Simulation summary

[Si(C₂O₄)(OH)₄]²⁻ in aqueous solution, octahedral, singlet, ligand bound by 2 carboxyl O; ligand, in any protonation state: oxalate / B3LYP-D4/C-PCM with 12 explicit outer waters / mean bond length from Si to the ligand's carboxyl O 1.920 Å / mean bond length from Si to hydroxide 1.745 Å / number of hydrogen bonds donated to the outer waters 2 / number of hydrogen bonds accepted from the outer waters 9
aqueous [Si(C2O4)2(H2O)2], octahedral, singlet, ligand bound by 4 carboxyl O; ligand, in any protonation state: oxalate / B3LYP-D4/C-PCM with 12 explicit outer waters / mean bond length from Si to the ligand's carboxyl O 1.784 Å / mean bond length from Si to water 1.784 Å / number of hydrogen bonds donated to the outer waters 4 / number of hydrogen bonds accepted from the outer waters 5